At the r²SCAN+rVV10 level, the band of the symmetric Si-Cl stretch of Cl bonded to Si (one mode per cell) at the reacting site after the step SiCl2(g) + Cl* → SiCl3* (at a surface Si atom) on Si(110) covered with adsorbed Cl (slab model with a cell area of 1.3 nm²) (remark: the product may have lower forms) shows a ν̃_harm of 502 1/cm.